[PBE+D3(BJ)] As1 P2 Sb1 in P1, free-standing 2D crystal, 3L: average nearest-neighbor distance = 2.427 Å, height difference Δz between the highest and lowest atoms = 13.69 Å, average spacing between adjacent layers = 5.486 Å
[DFT-r2SCAN] C2 Ni1 Y1(010) slab in Amm2, 4.5-Å-thick slab: average nearest-neighbor distance = 1.756 Å, distance between the top and bottom atomic planes of the slab = 3.206 Å, minimum distance between any two atoms = 1.350 Å
[DFT-PBEsol] ordered W0.25Mo0.75(010) slab in Immm, 6.7-Å-thick slab: average nearest-neighbor distance = 2.653 Å, distance between the top and bottom atomic planes of the slab = 4.298 Å, minimum distance between any two atoms = 2.646 Å
[rVV10] GeSb2Se2Te2 in Cm, sheet, 2 layers: average nearest-neighbor distance = 2.863 Å, height difference Δz between the highest and lowest atoms = 25.13 Å, average spacing between adjacent layers = 13.84 Å